Simulation summary

compound, symmetry, system, method, remark, result
CdMgZn2S3Se, Cm, -, PBEsol, -, hole mass (harmonic mean over directions) 0.401 m_e; highest zone-centre vibration of the computed cell 346.7 cm⁻¹; energy of mixing from CdZn3S3Se and CdMg3S3Se in the R3m structure 5.228 meV/atom
Sc2InGa2N5, Imm2, -, LDA, -, mean electron effective mass 0.34 electron masses
Sn2GeSe6, R-3, "sheet, 3 layers", PBE+D3(BJ), -, cleavage energy 0.4 J/m²
NbMo3C2N2, P3m1, "S replacing N (next to 3 Mo and 3 Nb), +1.2% biaxial strain in the (0001) plane, 1/8 doping", LDA, -, density of states within about 0.4 eV of the Fermi level 0.304 states/eV per atom
InCu3O2, R-3m, "(0001) surface, d_slab = 6.5 Å", PBE+U+D3(BJ), doubtful: it includes the strain energy of another functional's geometry, surface energy 0.4 J/m²
Cs2NaFeF6, Fm-3m, "(110) surface, d_slab = 12.3 Å", MACE-MPA-0+D3(BJ) (machine-learned potential), -, surface energy 0.6 J/m²
ThCd2, P6/mmm, -, PBEsol, -, volume 24 Å³ per atom
MoN (molybdenum mononitride), P63/mmc, "W replacing Mo (site 2 of 2), with 25% tungsten", rSCAN, -, density of states within about 0.4 eV of the Fermi level 0.378 states/eV per atom